Relaxed structures from a DFT study of SiMe3Cl adsorbed on hydroxylated α-Al2O3(1-102), with 4.1 terminal OH and 4.1 bridging OH per nm²

They can include metastable forms and reference structures, such as a clean host or a free molecule. Learned potentials proposed many of the starting structures, and made any amorphous part.

A slab (Al60C3ClH29O100Si), relaxed in r2SCAN+rVV10 with the first 65 atoms held:
194
Lattice="10.7983 0 0 0.6738 11.2722 0 0 0 34" pbc="T T F"
H 9.309 0.597 5
H 5.128 2.852 5.002
H 0.938 5.106 5
H 7.551 7.364 5.001
H 3.372 9.616 5.002
O 9.184 0.006 5.743
O 5 2.26 5.744
O 0.815 4.515 5.743
O 7.428 6.771 5.744
O 3.245 9.024 5.744
H 6.199 1.309 6.363
H 2.016 3.564 6.362
H 8.631 5.818 6.363
H 4.444 8.073 6.362
H 11.059 10.328 6.363
O 6.59 0.655 7.027
O 2.405 2.909 7.026
O 9.019 5.164 7.027
O 4.834 7.418 7.027
O 0.65 9.673 7.026
O 1.938 0.255 7.116
O 8.552 2.51 7.116
O 4.368 4.764 7.116
O 10.981 7.018 7.116
O 6.796 9.273 7.116
Al 8.48 0.653 7.254
Al 4.296 2.907 7.255
Al 10.91 5.162 7.255
Al 6.725 7.416 7.255
Al 2.541 9.671 7.255
Al 1.013 1.689 7.575
Al 7.627 3.944 7.575
Al 3.443 6.198 7.575
Al 10.056 8.452 7.575
Al 5.872 10.707 7.576
O 10.252 0.896 8.113
O 4.387 1.123 8.067
O 6.068 3.151 8.114
O 0.202 3.378 8.067
O 1.883 5.405 8.114
O 6.816 5.633 8.067
O 8.497 7.659 8.114
O 2.631 7.887 8.067
O 4.312 9.914 8.114
O 9.245 10.141 8.067
Al 2.867 0.288 8.807
Al 9.481 2.543 8.807
Al 5.297 4.797 8.807
Al 1.112 7.052 8.807
Al 7.726 9.306 8.807
Al 6.195 1.466 8.877
Al 2.01 3.721 8.877
Al 8.624 5.976 8.878
Al 4.439 8.23 8.877
Al 11.053 10.484 8.877
O 7.992 1.322 9.22
O 1.819 1.793 9.235
O 3.807 3.576 9.22
O 8.433 4.047 9.235
O 10.421 5.831 9.22
O 4.249 6.301 9.235
O 6.236 8.085 9.22
O 10.862 8.556 9.235
O 2.051 10.34 9.22
O 6.678 10.811 9.236
O 10.096 2.152 10.536
O 5.911 4.409 10.535
O 1.725 6.665 10.537
O 8.339 8.919 10.54
O 4.158 11.17 10.538
O 5.493 1.72 10.558
O 1.308 3.978 10.556
O 7.922 6.234 10.558
O 3.737 8.486 10.558
O 10.349 10.736 10.559
Al 8.586 0.921 10.901
Al 1.106 2.058 10.93
Al 4.404 3.177 10.899
Al 7.72 4.314 10.929
Al 11.016 5.435 10.9
Al 3.533 6.571 10.929
Al 6.835 7.693 10.903
Al 10.145 8.825 10.931
Al 2.646 9.942 10.901
Al 5.968 11.076 10.932
O 7.098 0.091 11.636
O 1.231 0.346 11.611
O 2.914 2.347 11.627
O 7.844 2.6 11.608
O 9.527 4.603 11.628
O 3.661 4.858 11.606
O 5.343 6.861 11.631
O 10.274 7.114 11.612
O 1.155 9.113 11.633
O 6.093 9.367 11.622
Al 3.045 0.635 12.306
Al 6.355 1.77 12.343
Al 9.652 2.888 12.305
Al 2.17 4.029 12.333
Al 5.468 5.147 12.304
Al 8.783 6.282 12.34
Al 1.278 7.403 12.313
Al 4.601 8.534 12.343
Al 7.898 9.656 12.332
Al 11.213 10.787 12.345
O 4.853 0.537 12.708
O 9.448 0.969 12.681
O 0.663 2.799 12.696
O 5.266 3.228 12.679
O 7.277 5.049 12.695
O 1.081 5.487 12.683
O 3.089 7.306 12.704
O 7.699 7.742 12.69
O 9.705 9.562 12.718
O 3.51 9.99 12.683
O 2.328 0.904 13.995
O 6.955 1.373 14.025
O 8.936 3.156 13.99
O 2.764 3.632 14.013
O 4.747 5.413 13.993
O 9.382 5.886 14.02
O 0.562 7.673 14.011
O 5.195 8.144 14.028
O 7.207 9.914 14.045
O 1.008 10.398 14.029
Al 5.479 0.138 14.442
Al 8.749 1.219 14.363
Al 1.28 2.41 14.422
Al 4.559 3.485 14.356
Al 7.888 4.653 14.422
Al 0.379 5.74 14.363
Al 3.697 6.908 14.43
Al 7.002 8.008 14.373
Al 2.806 10.249 14.359
Al 10.305 9.177 14.458
O 10.56 1.577 15.139
O 4.69 1.805 15.119
O 0.508 4.056 15.124
O 7.113 6.304 15.098
O 2.93 8.561 15.123
O 6.37 3.828 15.161
O 2.18 6.083 15.176
O 8.802 8.324 15.22
O 4.622 10.587 15.175
O 9.55 10.821 15.17
Al 3.137 1.011 15.646
Al 9.749 3.253 15.645
Al 5.56 5.516 15.647
Al 1.368 7.775 15.665
Al 8 10.019 15.789
Al 6.463 2.05 15.971
Al 2.277 4.296 15.983
Al 8.886 6.531 15.972
Al 4.696 8.798 15.958
Al 11.341 11.083 15.979
O 6.36 0.199 16.131
O 2.207 2.44 16.115
O 8.818 4.677 16.105
O 4.627 6.942 16.122
O 11.261 9.217 16.14
O 8.357 2.039 16.202
O 4.167 4.298 16.2
O 10.776 6.552 16.221
O 6.575 8.778 16.231
O 2.431 11.059 16.197
H 8.782 1.412 16.871
H 4.572 3.645 16.86
H 0.366 5.896 16.881
H 6.931 8.083 16.861
H 2.813 10.402 16.859
O 10.093 0.584 17.484
O 5.768 2.722 17.483
O 1.583 4.933 17.504
O 8.105 6.995 17.51
O 4.005 9.422 17.499
H 7.888 6.23 18.047
H 3.751 8.764 18.148
H 5.561 2.105 18.185
H 1.425 4.31 18.214
H 9.921 0.038 18.251
Cl 8.718 9.798 18.326
H 5.823 11.225 18.374
H 5.828 7.942 18.835
C 6.099 11.241 19.43
H 5.964 0.89 19.667
C 6.297 8.165 19.793
Si 7.187 9.79 19.797
H 6.977 7.351 20.044
H 5.186 11.205 20.029
H 5.512 8.206 20.555
C 8.142 10.008 21.378
H 8.709 10.941 21.374
H 8.839 9.184 21.535
H 7.454 10.035 22.228

A slab (Al60C3ClH29O100Si), relaxed in r2SCAN+rVV10 with the first 65 atoms held:
194
Lattice="10.7983 0 0 0.6738 11.2722 0 0 0 34" pbc="T T F"
H 9.309 0.597 5
H 5.128 2.852 5.002
H 0.938 5.106 5
H 7.551 7.364 5.001
H 3.372 9.616 5.002
O 9.184 0.006 5.743
O 5 2.26 5.744
O 0.815 4.515 5.743
O 7.428 6.771 5.744
O 3.245 9.024 5.744
H 6.199 1.309 6.363
H 2.016 3.564 6.362
H 8.631 5.818 6.363
H 4.444 8.073 6.362
H 11.059 10.328 6.363
O 6.59 0.655 7.027
O 2.405 2.909 7.026
O 9.019 5.164 7.027
O 4.834 7.418 7.027
O 0.65 9.673 7.026
O 1.938 0.255 7.116
O 8.552 2.51 7.116
O 4.368 4.764 7.116
O 10.981 7.018 7.116
O 6.796 9.273 7.116
Al 8.48 0.653 7.254
Al 4.296 2.907 7.255
Al 10.91 5.162 7.255
Al 6.725 7.416 7.255
Al 2.541 9.671 7.255
Al 1.013 1.689 7.575
Al 7.627 3.944 7.575
Al 3.443 6.198 7.575
Al 10.056 8.452 7.575
Al 5.872 10.707 7.576
O 10.252 0.896 8.113
O 4.387 1.123 8.067
O 6.068 3.151 8.114
O 0.202 3.378 8.067
O 1.883 5.405 8.114
O 6.816 5.633 8.067
O 8.497 7.659 8.114
O 2.631 7.887 8.067
O 4.312 9.914 8.114
O 9.245 10.141 8.067
Al 2.867 0.288 8.807
Al 9.481 2.543 8.807
Al 5.297 4.797 8.807
Al 1.112 7.052 8.807
Al 7.726 9.306 8.807
Al 6.195 1.466 8.877
Al 2.01 3.721 8.877
Al 8.624 5.976 8.878
Al 4.439 8.23 8.877
Al 11.053 10.484 8.877
O 7.992 1.322 9.22
O 1.819 1.793 9.235
O 3.807 3.576 9.22
O 8.433 4.047 9.235
O 10.421 5.831 9.22
O 4.249 6.301 9.235
O 6.236 8.085 9.22
O 10.862 8.556 9.235
O 2.051 10.34 9.22
O 6.678 10.811 9.236
O 10.095 2.154 10.538
O 5.911 4.408 10.538
O 1.726 6.663 10.538
O 8.34 8.917 10.537
O 4.155 11.172 10.537
O 5.493 1.722 10.557
O 1.307 3.976 10.558
O 7.922 6.231 10.558
O 3.737 8.485 10.557
O 10.351 10.74 10.558
Al 8.588 0.925 10.901
Al 1.106 2.06 10.93
Al 4.403 3.179 10.901
Al 7.72 4.314 10.93
Al 11.017 5.434 10.901
Al 3.535 6.569 10.93
Al 6.832 7.688 10.901
Al 10.149 8.823 10.931
Al 2.647 9.942 10.901
Al 5.964 11.078 10.93
O 7.097 0.094 11.631
O 1.231 0.348 11.611
O 2.912 2.348 11.63
O 7.845 2.602 11.612
O 9.527 4.603 11.631
O 3.661 4.856 11.611
O 5.342 6.857 11.63
O 10.275 7.111 11.612
O 1.157 9.112 11.63
O 6.09 9.366 11.61
Al 3.037 0.636 12.311
Al 6.355 1.772 12.341
Al 9.653 2.891 12.311
Al 2.17 4.026 12.341
Al 5.468 5.145 12.311
Al 8.785 6.281 12.342
Al 1.284 7.4 12.312
Al 4.599 8.535 12.341
Al 7.897 9.654 12.31
Al 11.213 10.789 12.341
O 4.846 0.543 12.703
O 9.45 0.975 12.685
O 0.662 2.797 12.706
O 5.266 3.229 12.684
O 7.277 5.051 12.705
O 1.081 5.484 12.685
O 3.092 7.306 12.705
O 7.695 7.738 12.684
O 9.706 9.56 12.705
O 3.51 9.992 12.684
O 2.322 0.904 14.005
O 6.95 1.376 14.025
O 8.938 3.158 14.006
O 2.766 3.63 14.022
O 4.754 5.412 14.004
O 9.382 5.886 14.024
O 0.572 7.667 14.007
O 5.197 8.14 14.021
O 7.18 9.923 14.003
O 1.011 10.394 14.023
Al 5.456 0.151 14.433
Al 8.748 1.231 14.364
Al 1.276 2.408 14.437
Al 4.561 3.485 14.364
Al 7.89 4.66 14.436
Al 0.382 5.74 14.366
Al 3.707 6.917 14.437
Al 6.99 7.992 14.364
Al 10.321 9.168 14.435
Al 2.808 10.247 14.365
O 4.689 1.799 15.126
O 0.506 4.055 15.13
O 7.119 6.309 15.129
O 2.936 8.565 15.132
O 9.547 10.819 15.127
O 10.555 1.574 15.181
O 6.372 3.827 15.175
O 2.188 6.082 15.177
O 8.799 8.338 15.173
O 4.614 10.592 15.171
Al 3.129 1.006 15.664
Al 9.745 3.262 15.666
Al 5.559 5.516 15.666
Al 1.378 7.771 15.671
Al 7.989 10.024 15.657
Al 6.46 2.047 15.982
Al 2.279 4.298 15.99
Al 8.893 6.55 15.983
Al 4.703 8.805 15.997
Al 11.318 11.061 15.988
O 6.39 0.185 16.128
O 2.207 2.441 16.126
O 8.819 4.695 16.125
O 4.637 6.95 16.121
O 11.245 9.204 16.125
O 8.35 2.042 16.217
O 4.169 4.296 16.213
O 10.782 6.551 16.216
O 6.598 8.809 16.221
O 2.409 11.061 16.216
H 8.733 1.386 16.88
H 4.565 3.639 16.874
H 0.37 5.897 16.882
H 6.996 8.148 16.878
H 2.791 10.413 16.888
O 9.936 0.418 17.506
O 5.75 2.689 17.493
O 1.571 4.942 17.499
O 8.2 7.211 17.489
O 3.99 9.463 17.492
H 5.571 2.075 18.207
H 1.461 4.358 18.25
H 7.991 6.637 18.227
H 10.464 11.064 18.218
H 4.058 8.963 18.308
H 6.284 11.038 18.417
H 8.829 9.228 18.859
C 6.181 11.144 19.5
H 5.12 11.245 19.738
H 6.024 0.783 19.821
Cl 5.897 7.973 19.886
C 8.726 9.478 19.917
H 9.28 10.397 20.132
Si 6.946 9.712 20.401
H 9.189 8.667 20.482
C 6.767 9.899 22.242
H 5.718 10.003 22.527
H 7.299 10.79 22.587
H 7.176 9.036 22.769

A slab (Al60C3ClH29O100Si), relaxed in r2SCAN+rVV10 with the first 65 atoms held:
194
Lattice="10.7983 0 0 0.6738 11.2722 0 0 0 34" pbc="T T F"
H 9.309 0.597 5
H 5.128 2.852 5.002
H 0.938 5.106 5
H 7.551 7.364 5.001
H 3.372 9.616 5.002
O 9.184 0.006 5.743
O 5 2.26 5.744
O 0.815 4.515 5.743
O 7.428 6.771 5.744
O 3.245 9.024 5.744
H 6.199 1.309 6.363
H 2.016 3.564 6.362
H 8.631 5.818 6.363
H 4.444 8.073 6.362
H 11.059 10.328 6.363
O 6.59 0.655 7.027
O 2.405 2.909 7.026
O 9.019 5.164 7.027
O 4.834 7.418 7.027
O 0.65 9.673 7.026
O 1.938 0.255 7.116
O 8.552 2.51 7.116
O 4.368 4.764 7.116
O 10.981 7.018 7.116
O 6.796 9.273 7.116
Al 8.48 0.653 7.254
Al 4.296 2.907 7.255
Al 10.91 5.162 7.255
Al 6.725 7.416 7.255
Al 2.541 9.671 7.255
Al 1.013 1.689 7.575
Al 7.627 3.944 7.575
Al 3.443 6.198 7.575
Al 10.056 8.452 7.575
Al 5.872 10.707 7.576
O 10.252 0.896 8.113
O 4.387 1.123 8.067
O 6.068 3.151 8.114
O 0.202 3.378 8.067
O 1.883 5.405 8.114
O 6.816 5.633 8.067
O 8.497 7.659 8.114
O 2.631 7.887 8.067
O 4.312 9.914 8.114
O 9.245 10.141 8.067
Al 2.867 0.288 8.807
Al 9.481 2.543 8.807
Al 5.297 4.797 8.807
Al 1.112 7.052 8.807
Al 7.726 9.306 8.807
Al 6.195 1.466 8.877
Al 2.01 3.721 8.877
Al 8.624 5.976 8.878
Al 4.439 8.23 8.877
Al 11.053 10.484 8.877
O 7.992 1.322 9.22
O 1.819 1.793 9.235
O 3.807 3.576 9.22
O 8.433 4.047 9.235
O 10.421 5.831 9.22
O 4.249 6.301 9.235
O 6.236 8.085 9.22
O 10.862 8.556 9.235
O 2.051 10.34 9.22
O 6.678 10.811 9.236
O 10.097 2.153 10.538
O 5.912 4.407 10.536
O 1.726 6.663 10.536
O 8.339 8.919 10.538
O 4.154 11.173 10.54
O 5.492 1.719 10.558
O 1.308 3.975 10.558
O 7.922 6.233 10.557
O 3.737 8.488 10.558
O 10.351 10.739 10.558
Al 8.587 0.924 10.901
Al 1.108 2.059 10.931
Al 4.402 3.176 10.901
Al 7.721 4.313 10.93
Al 11.018 5.434 10.9
Al 3.535 6.569 10.929
Al 6.831 7.689 10.9
Al 10.148 8.825 10.93
Al 2.649 9.946 10.903
Al 5.961 11.079 10.931
O 7.096 0.095 11.634
O 1.233 0.349 11.618
O 2.912 2.347 11.634
O 7.845 2.601 11.611
O 9.528 4.603 11.628
O 3.659 4.855 11.608
O 5.342 6.857 11.627
O 10.275 7.113 11.61
O 1.157 9.114 11.632
O 6.089 9.368 11.612
Al 3.038 0.638 12.325
Al 6.355 1.768 12.343
Al 9.656 2.89 12.307
Al 2.17 4.026 12.341
Al 5.468 5.143 12.303
Al 8.784 6.284 12.335
Al 1.283 7.402 12.31
Al 4.598 8.537 12.34
Al 7.894 9.655 12.314
Al 11.215 10.788 12.344
O 4.847 0.544 12.713
O 9.451 0.973 12.684
O 0.665 2.794 12.707
O 5.264 3.223 12.68
O 7.278 5.053 12.697
O 1.081 5.484 12.682
O 3.091 7.305 12.7
O 7.694 7.74 12.684
O 9.703 9.559 12.706
O 3.511 9.996 12.69
O 2.338 0.905 14.029
O 6.948 1.379 14.029
O 8.941 3.159 13.997
O 2.767 3.631 14.026
O 4.752 5.406 13.989
O 9.38 5.889 14.017
O 0.57 7.668 14.004
O 5.195 8.139 14.017
O 7.174 9.922 14.012
O 1.012 10.398 14.027
Al 5.446 0.154 14.45
Al 8.748 1.228 14.36
Al 1.284 2.4 14.439
Al 4.564 3.477 14.359
Al 7.895 4.665 14.424
Al 0.378 5.745 14.361
Al 3.707 6.907 14.425
Al 6.985 7.994 14.362
Al 10.314 9.163 14.436
Al 2.815 10.259 14.375
O 6.378 3.831 15.146
O 0.505 4.059 15.122
O 7.122 6.311 15.124
O 2.936 8.564 15.122
O 9.542 10.815 15.119
O 10.56 1.572 15.179
O 4.689 1.804 15.153
O 2.188 6.082 15.169
O 8.786 8.338 15.183
O 4.615 10.588 15.2
Al 5.566 5.506 15.645
Al 3.133 1.005 15.737
Al 9.747 3.264 15.651
Al 1.382 7.774 15.671
Al 7.981 10.028 15.667
Al 6.479 2.057 15.967
Al 2.282 4.306 15.968
Al 8.889 6.552 15.985
Al 4.68 8.776 15.995
Al 11.316 11.052 15.97
O 6.394 0.195 16.137
O 2.188 2.453 16.134
O 8.82 4.694 16.119
O 4.638 6.928 16.097
O 11.236 9.199 16.119
O 8.366 2.039 16.201
O 4.177 4.29 16.206
O 10.78 6.553 16.207
O 6.576 8.813 16.244
O 2.397 11.05 16.223
H 8.742 1.378 16.863
H 4.612 3.643 16.856
H 0.383 5.898 16.865
H 6.974 8.145 16.886
H 2.775 10.374 16.878
O 9.921 0.388 17.497
O 5.868 2.784 17.481
O 1.581 4.963 17.485
O 8.188 7.183 17.506
O 3.814 9.256 17.479
H 5.622 2.161 18.167
H 1.349 4.354 18.186
H 8.027 6.556 18.212
H 10.386 10.991 18.151
H 0.987 2.311 18.315
H 4.258 9.451 18.302
Cl 3.764 0.763 18.593
H 3.591 4.256 18.894
C 1.053 2.219 19.403
H 0.511 1.309 19.661
C 3.726 3.74 19.846
Si 2.825 2.122 19.928
H 0.543 3.061 19.881
H 4.797 3.616 20.018
H 3.332 4.396 20.629
H 2.569 0.336 21.618
C 3.03 1.324 21.595
H 4.084 1.216 21.859
H 2.552 1.938 22.362

A slab (Al60C3ClH29O100Si), relaxed in r2SCAN+rVV10 with the first 65 atoms held:
194
Lattice="10.7983 0 0 0.6738 11.2722 0 0 0 34" pbc="T T F"
H 9.309 0.597 5
H 5.128 2.852 5.002
H 0.938 5.106 5
H 7.551 7.364 5.001
H 3.372 9.616 5.002
O 9.184 0.006 5.743
O 5 2.26 5.744
O 0.815 4.515 5.743
O 7.428 6.771 5.744
O 3.245 9.024 5.744
H 6.199 1.309 6.363
H 2.016 3.564 6.362
H 8.631 5.818 6.363
H 4.444 8.073 6.362
H 11.059 10.328 6.363
O 6.59 0.655 7.027
O 2.405 2.909 7.026
O 9.019 5.164 7.027
O 4.834 7.418 7.027
O 0.65 9.673 7.026
O 1.938 0.255 7.116
O 8.552 2.51 7.116
O 4.368 4.764 7.116
O 10.981 7.018 7.116
O 6.796 9.273 7.116
Al 8.48 0.653 7.254
Al 4.296 2.907 7.255
Al 10.91 5.162 7.255
Al 6.725 7.416 7.255
Al 2.541 9.671 7.255
Al 1.013 1.689 7.575
Al 7.627 3.944 7.575
Al 3.443 6.198 7.575
Al 10.056 8.452 7.575
Al 5.872 10.707 7.576
O 10.252 0.896 8.113
O 4.387 1.123 8.067
O 6.068 3.151 8.114
O 0.202 3.378 8.067
O 1.883 5.405 8.114
O 6.816 5.633 8.067
O 8.497 7.659 8.114
O 2.631 7.887 8.067
O 4.312 9.914 8.114
O 9.245 10.141 8.067
Al 2.867 0.288 8.807
Al 9.481 2.543 8.807
Al 5.297 4.797 8.807
Al 1.112 7.052 8.807
Al 7.726 9.306 8.807
Al 6.195 1.466 8.877
Al 2.01 3.721 8.877
Al 8.624 5.976 8.878
Al 4.439 8.23 8.877
Al 11.053 10.484 8.877
O 7.992 1.322 9.22
O 1.819 1.793 9.235
O 3.807 3.576 9.22
O 8.433 4.047 9.235
O 10.421 5.831 9.22
O 4.249 6.301 9.235
O 6.236 8.085 9.22
O 10.862 8.556 9.235
O 2.051 10.34 9.22
O 6.678 10.811 9.236
O 10.096 2.153 10.537
O 5.911 4.409 10.536
O 1.726 6.664 10.537
O 8.339 8.917 10.54
O 4.157 11.171 10.537
O 5.493 1.721 10.557
O 1.308 3.978 10.557
O 7.921 6.232 10.559
O 3.737 8.486 10.557
O 10.35 10.738 10.559
Al 8.587 0.922 10.901
Al 1.106 2.059 10.93
Al 4.404 3.178 10.9
Al 7.72 4.314 10.93
Al 11.016 5.435 10.901
Al 3.534 6.57 10.929
Al 6.833 7.691 10.903
Al 10.147 8.825 10.931
Al 2.647 9.943 10.901
Al 5.966 11.076 10.932
O 7.098 0.091 11.633
O 1.231 0.347 11.611
O 2.914 2.348 11.628
O 7.845 2.601 11.608
O 9.527 4.604 11.63
O 3.661 4.858 11.609
O 5.342 6.859 11.63
O 10.274 7.113 11.612
O 1.156 9.113 11.632
O 6.091 9.366 11.617
Al 3.042 0.636 12.309
Al 6.356 1.771 12.34
Al 9.653 2.889 12.307
Al 2.17 4.028 12.336
Al 5.468 5.146 12.307
Al 8.783 6.282 12.341
Al 1.281 7.402 12.312
Al 4.6 8.535 12.341
Al 7.897 9.654 12.324
Al 11.213 10.788 12.344
O 4.85 0.539 12.705
O 9.449 0.972 12.683
O 0.664 2.799 12.7
O 5.266 3.229 12.681
O 7.276 5.051 12.702
O 1.081 5.486 12.683
O 3.09 7.306 12.704
O 7.697 7.739 12.691
O 9.705 9.561 12.714
O 3.509 9.991 12.683
O 2.327 0.905 14
O 6.953 1.377 14.018
O 8.937 3.159 13.994
O 2.766 3.633 14.018
O 4.75 5.412 14
O 9.38 5.889 14.024
O 0.566 7.671 14.008
O 5.193 8.139 14.023
O 7.196 9.914 14.028
O 1.01 10.398 14.027
Al 5.47 0.145 14.438
Al 8.745 1.225 14.364
Al 1.28 2.408 14.428
Al 4.562 3.482 14.359
Al 7.886 4.655 14.429
Al 0.38 5.741 14.362
Al 3.703 6.914 14.432
Al 6.992 8.001 14.372
Al 10.312 9.175 14.449
Al 2.809 10.25 14.362
O 4.689 1.804 15.123
O 0.507 4.058 15.124
O 7.116 6.306 15.119
O 2.933 8.564 15.126
O 10.561 1.577 15.155
O 6.369 3.827 15.172
O 2.185 6.083 15.176
O 8.803 8.331 15.212
O 4.616 10.588 15.173
O 9.548 10.819 15.152
Al 9.747 3.258 15.65
Al 3.136 1.009 15.659
Al 5.558 5.515 15.657
Al 1.375 7.774 15.665
Al 7.993 10.022 15.733
Al 6.463 2.043 15.983
Al 2.276 4.298 15.983
Al 8.889 6.54 15.971
Al 4.694 8.805 15.98
Al 11.332 11.076 15.978
O 6.37 0.194 16.114
O 2.207 2.442 16.12
O 8.818 4.685 16.114
O 4.629 6.946 16.123
O 11.255 9.212 16.131
O 8.359 2.038 16.201
O 4.167 4.296 16.213
O 10.781 6.55 16.218
O 6.58 8.787 16.215
O 2.42 11.062 16.207
H 8.793 1.399 16.861
H 4.553 3.642 16.875
H 0.376 5.889 16.873
H 6.935 8.133 16.882
H 2.8 10.41 16.876
O 10.025 0.513 17.493
O 5.771 2.689 17.5
O 1.573 4.938 17.5
O 8.175 7.06 17.532
O 3.995 9.443 17.499
H 7.942 6.306 18.079
H 10.312 11.182 18.129
H 5.651 2.081 18.231
H 1.421 4.321 18.217
H 3.875 8.841 18.235
H 10.417 7.572 18.592
Cl 8.184 10.16 18.613
H 0.601 9.022 18.803
C 10.756 8.308 19.32
H 0.546 7.804 20.093
Si 9.301 9.141 20.099
H 7.702 7.273 20.192
H 10.477 11.219 20.747
C 8.116 7.972 20.919
C 9.834 10.498 21.256
H 7.289 8.514 21.381
H 8.624 7.399 21.698
H 8.978 11.037 21.664
H 10.401 10.078 22.092

A slab (Al60C3ClH29O100Si), relaxed in r2SCAN+rVV10 with the first 65 atoms held:
194
Lattice="10.7983 0 0 0.6738 11.2722 0 0 0 34" pbc="T T F"
H 9.309 0.597 5
H 5.128 2.852 5.002
H 0.938 5.106 5
H 7.551 7.364 5.001
H 3.372 9.616 5.002
O 9.184 0.006 5.743
O 5 2.26 5.744
O 0.815 4.515 5.743
O 7.428 6.771 5.744
O 3.245 9.024 5.744
H 6.199 1.309 6.363
H 2.016 3.564 6.362
H 8.631 5.818 6.363
H 4.444 8.073 6.362
H 11.059 10.328 6.363
O 6.59 0.655 7.027
O 2.405 2.909 7.026
O 9.019 5.164 7.027
O 4.834 7.418 7.027
O 0.65 9.673 7.026
O 1.938 0.255 7.116
O 8.552 2.51 7.116
O 4.368 4.764 7.116
O 10.981 7.018 7.116
O 6.796 9.273 7.116
Al 8.48 0.653 7.254
Al 4.296 2.907 7.255
Al 10.91 5.162 7.255
Al 6.725 7.416 7.255
Al 2.541 9.671 7.255
Al 1.013 1.689 7.575
Al 7.627 3.944 7.575
Al 3.443 6.198 7.575
Al 10.056 8.452 7.575
Al 5.872 10.707 7.576
O 10.252 0.896 8.113
O 4.387 1.123 8.067
O 6.068 3.151 8.114
O 0.202 3.378 8.067
O 1.883 5.405 8.114
O 6.816 5.633 8.067
O 8.497 7.659 8.114
O 2.631 7.887 8.067
O 4.312 9.914 8.114
O 9.245 10.141 8.067
Al 2.867 0.288 8.807
Al 9.481 2.543 8.807
Al 5.297 4.797 8.807
Al 1.112 7.052 8.807
Al 7.726 9.306 8.807
Al 6.195 1.466 8.877
Al 2.01 3.721 8.877
Al 8.624 5.976 8.878
Al 4.439 8.23 8.877
Al 11.053 10.484 8.877
O 7.992 1.322 9.22
O 1.819 1.793 9.235
O 3.807 3.576 9.22
O 8.433 4.047 9.235
O 10.421 5.831 9.22
O 4.249 6.301 9.235
O 6.236 8.085 9.22
O 10.862 8.556 9.235
O 2.051 10.34 9.22
O 6.678 10.811 9.236
O 10.095 2.153 10.535
O 5.914 4.411 10.537
O 1.724 6.666 10.535
O 8.335 8.914 10.544
O 4.16 11.171 10.536
O 5.495 1.721 10.557
O 1.308 3.978 10.554
O 7.921 6.232 10.563
O 3.737 8.486 10.556
O 10.347 10.736 10.557
Al 8.584 0.919 10.902
Al 1.106 2.056 10.928
Al 4.407 3.177 10.898
Al 7.722 4.313 10.928
Al 11.015 5.434 10.899
Al 3.533 6.573 10.927
Al 6.836 7.698 10.907
Al 10.139 8.826 10.932
Al 2.647 9.944 10.901
Al 5.971 11.074 10.934
O 7.098 0.088 11.635
O 1.231 0.346 11.607
O 2.917 2.348 11.626
O 7.843 2.603 11.606
O 9.525 4.606 11.636
O 3.663 4.859 11.605
O 5.343 6.86 11.628
O 10.271 7.112 11.614
O 1.153 9.114 11.627
O 6.094 9.365 11.624
Al 3.05 0.634 12.305
Al 6.353 1.767 12.342
Al 9.652 2.883 12.303
Al 2.173 4.024 12.326
Al 5.467 5.149 12.301
Al 8.779 6.287 12.342
Al 1.278 7.409 12.306
Al 4.602 8.537 12.342
Al 11.211 10.786 12.342
Al 7.894 9.657 12.355
O 4.856 0.535 12.708
O 9.446 0.969 12.679
O 0.665 2.799 12.694
O 5.268 3.232 12.677
O 7.276 5.058 12.713
O 1.084 5.484 12.672
O 3.087 7.305 12.698
O 7.697 7.736 12.712
O 9.703 9.558 12.718
O 3.507 9.992 12.677
O 2.326 0.909 13.989
O 6.956 1.381 14.013
O 8.937 3.159 13.985
O 2.767 3.64 14.012
O 4.758 5.416 13.996
O 9.389 5.887 14.036
O 0.558 7.668 14.005
O 5.192 8.137 14.021
O 1.005 10.396 14.019
O 7.217 9.907 14.065
Al 0.414 5.732 14.346
Al 8.737 1.202 14.363
Al 1.283 2.402 14.417
Al 4.562 3.48 14.353
Al 7.871 4.625 14.42
Al 3.704 6.913 14.418
Al 7.001 8.044 14.408
Al 2.796 10.264 14.352
Al 5.496 0.125 14.451
Al 10.294 9.19 14.463
O 10.565 1.575 15.138
O 4.685 1.817 15.119
O 0.506 4.056 15.115
O 2.925 8.567 15.102
O 6.367 3.834 15.168
O 2.186 6.08 15.162
O 7.136 6.32 15.191
O 8.803 8.298 15.246
O 4.603 10.593 15.159
O 9.55 10.815 15.162
Al 3.141 1.009 15.649
Al 9.757 3.225 15.632
Al 5.546 5.523 15.655
Al 1.377 7.781 15.651
Al 8.957 6.538 15.838
Al 6.461 2.047 15.986
Al 2.283 4.288 15.969
Al 4.645 8.818 15.951
Al 8.033 10.054 15.96
Al 11.325 11.08 15.998
O 6.338 0.228 16.112
O 2.206 2.441 16.109
O 8.821 4.66 16.101
O 4.61 6.949 16.116
O 11.264 9.21 16.129
O 8.365 2.034 16.196
O 4.167 4.301 16.209
O 10.795 6.541 16.21
O 6.511 8.803 16.198
O 2.413 11.068 16.196
H 8.826 1.396 16.863
H 4.566 3.649 16.871
H 0.39 5.875 16.862
H 2.793 10.417 16.87
H 6.73 8.273 16.977
O 10.024 0.561 17.489
O 5.793 2.739 17.5
O 1.572 4.923 17.488
H 8.21 5.525 17.525
O 3.965 9.442 17.481
O 8.361 6.49 17.706
Cl 8.523 9.753 18.123
H 10.279 11.222 18.106
H 5.669 2.136 18.234
H 1.46 4.302 18.209
H 3.819 8.851 18.22
H 10.705 8.218 18.538
H 9.958 4.253 18.972
H 0.701 6.72 19.077
Si 9.05 6.544 19.297
C 10.686 7.42 19.282
H 8.326 4.181 19.638
C 9.272 4.729 19.677
H 7.598 8.317 20.25
H 6.83 6.722 20.336
H 10.864 7.875 20.26
C 7.777 7.259 20.438
H 9.688 4.595 20.679
H 8.107 7.144 21.474
